Simulation summary

MoZr [P4/nmm, No. 129] / SOGGA (remark: doubtful) / mean carrier speed at the Fermi energy: 3.834 10⁵ m/s
V4Ti4C3N [I4mm, No. 107] / r2SCAN / average DOS within approximately ±0.4 eV of the Fermi level: 0.628 states/eV per atom
NiRh4 [I4/m, No. 87], at 10 GPa / HSE06 / calculated E_g: 0.00 eV
RbBaBi [P63/mmc], on the lattice of RbBaSb / HSEsol / calculated E_g^dir: 0.602 eV
PdVGe [P-62m, No. 189] / r2SCAN (remark: not the ground state) / V/N: 15.2 Å³ per atom
InTl2NaBr4 [P2/m, No. 10] / HSE06 / calculated E_g^dir: 2.149 eV
LiO [P-6m2, No. 187], +4.5% shear strain between [0001] and [11-20] / HSE06+BSE / binding energy of the first direct exciton: 2.574 eV
CoMoNb2 [P4/mmm, No. 123] / LDA (remark: doubtful: it includes the strain energy of another functional's geometry) / formation enthalpy: -0.05 eV/atom
Cs4Si2AsP3 [Cm, No. 8] / r2SCAN / average bond length from P to its 2 closest atoms: 2.281 Å / average bond length from As to its 2 closest atoms: 2.395 Å
W4TaHfC4 [P2/m, No. 10] / PET-OMat-S (machine-learned potential) / V/N: 12.3 Å³ per atom
AgScSe2 [P-3m1, No. 164], at 1 GPa / PET-OMAD-S (machine-learned potential) / V/N: 20.5 Å³ per atom
CaCdSn2P4 [I-4] / r2SCAN+D3(BJ)-ATM / hole effective mass m_h* harmonically averaged over directions: 0.331 m₀
PtRh2Pd [I-4m2, No. 119] / PBEsol / orientation-averaged ρλ product: 4.745 10⁻¹⁶ Ω m² / in-plane ρ_0 × λ (⊥ c): 4.225 10⁻¹⁶ Ω m² / ρλ along the c-axis: 6.295 10⁻¹⁶ Ω m² / ν (Hill average): 0.312 / longitudinal wave speed c_L in a polycrystal: 5.349 km/s / polycrystalline transverse sound velocity: 2.796 km/s
Al4PNSb2 [P-4m2] / HSE06 (remark: doubtful) / calculated E_g: 0.22 eV
MoNaCl6 [R-3, No. 148], +3% uniaxial strain along [0001], other dimensions held / sX-LDA / largest on-site spin moment: 1.015 Bohr magnetons
CoZr5 [P4/mmm, No. 123] / PBEsol / elastic stiffness constant C33: 133.9 GPa / elastic stiffness constant C44: 47.42 GPa / ν (Hill average): 0.343 / longitudinal wave speed c_L in a polycrystal: 4.784 km/s / polycrystalline transverse sound velocity: 2.341 km/s / Debye temperature from elastic constants: 289.0 K